At the r²SCAN level, Cr3Ni5 (space group Cmmm) shows a 3d orbital population per Cr atom (occupied states) of 5.1, a centre of gravity of the occupied Cr 3d states with respect to the Fermi energy of -2.05 eV, a 3d orbital population per Ni atom (occupied states) of 8.8 and a centre of gravity of the occupied Ni 3d states with respect to the Fermi energy of -2.17 eV.

According to r2SCAN+rVV10, Cs6Au3H2Cl (space group C2/m) has an average volume of cesium atoms by Bader partitioning of 40.9 Å³, an average volume of gold atoms by Bader partitioning of 49.1 Å³, an average volume of hydrogen atoms by Bader partitioning of 22.6 Å³ and an average volume of chlorine atoms by Bader partitioning of 37.8 Å³.

At the r2SCAN shifted to the HSE06 gap level, LaCeAsO2 (space group I4mm) shows a calculated excess of the optical onset over the energy gap of 0.02 eV, a threshold energy for direct absorption of 10 per micrometer of 0.74 eV, a direct absorption coefficient at 589 nm of 44 per μm and an ideal solar cell efficiency for a 0.5 μm thick absorber with direct absorption only of 16.2 %.

At the r²SCAN level, MgAu3Zn3 (space group R-3) shows a mean net atomic charge of Mg from Bader analysis of 1.61 e, a mean net atomic charge of Au from Bader analysis of -0.94 e and a mean net atomic charge of Zn from Bader analysis of 0.40 e.